Computed values

Ti$_4$C$_3$N (space group Pm-3m) | DFT-r2SCAN | formation energy: -1.26 eV/atom